Computed values

| Compound | Symmetry | Case | Theory | Remark | Result |
|---|---|---|---|---|---|
| AlMe2(OiPr) adsorbed on Si(110), with one H on each top Si atom | - | molecular adsorption, coverage 0.80 nm⁻² | rev-vdW-DF2//r²SCAN+rVV10 | not checked against measurements; counts from the monomer, though the vapour can be largely dimers | adsorption energy (negative if bound) -0.52 eV |
| CHOH adsorbed on the Pt(111) surface | - | - | rev-vdW-DF2 | - | shortest bond from adsorbate C to surface Pt 2.07 Å; C-H bond length within the adsorbate 1.10 Å; C-O bond length within the adsorbate 1.34 Å; O-H bond length within the adsorbate 0.99 Å |
| zinc-blende silicon carbide | - | platinum atom occupying a carbon lattice site, charge state +2, free-carrier scattering neglected | PBEsol (partly with r²SCAN force constants) + T-matrix and Boltzmann transport | the same calculation in r2SCAN missed its lab check on dopants that give free carriers; the defect's scattering is probably a little low; rough, as it's largely extrapolated to long waves; from a small supercell, whose images affect the defect strongly | lattice thermal conductivity at 300 K (1e21 defects/cm³) 37.4 W/(m K) |
| cubic zinc telluride | - | nickel interstitial defect | DD-RSH-CAM | the guest may have taken a host atom's site; this charge state isn't settled | distance from the Ni atom to its nearest neighbour, Zn (charge -1) 2.46 Å |
| amorphous SiOCN with 11% H (modelled as Si40O40N18C10H14) | - | one H2O molecule | r²SCAN on r²SCAN+rVV10 geometries | not checked against measurements; the glass is a bond-switching model; for the intact gas, which may also react with the glass | solution energy at the lowest site (from the free gas, negative if bound, median over 5 cells) -0.57 eV |
| o-hafnium oxide | #29 | carbon atom occupying an oxygen lattice site, most stable geometry for each charge state | HSE06 | not checked against measurements | relaxation volume (charge -2, Fermi level at the valence band top) 8.3 Å³; relaxation volume (charge -2, Fermi level at the conduction band bottom) 5.5 Å³; slope of the formation energy with tensile biaxial strain in the (001) plane (charge -2, Fermi level at the valence band top) -125 meV/%; slope of the formation energy with tensile strain under uniaxial stress along [100] (charge -2, Fermi level at the valence band top) 7 meV/% |
| FCC Ir symmetric tilt grain boundary (Σ33, rotation axis [11̄0], GB plane (225)) | - | - | PBEsol | the same calculation in r2SCAN missed its lab check | grain boundary energy 1.388 J/m² |
| arsenic-doped 2H-WS₂ (P63/mmc) at a doping concentration of 2.3×10²¹ cm⁻³ (6.25% of S sites) | - | layered bulk, neutral dopants in a periodic supercell, undoped r2SCAN+rVV10 lattice parameters, without SOC | TASK on r²SCAN+rVV10 geometries | not checked against measurements | shift of the valence band edge on doping (aligned at the host's cores) 0.230 eV; spectral weight kept by the valence band edge 93 %; share of the valence band edge on As 5.9 %; shift of the conduction band edge on doping (aligned at the host's cores) 0.042 eV; spectral weight kept by the conduction band edge 92 %; share of the conduction band edge on As 0.6 % |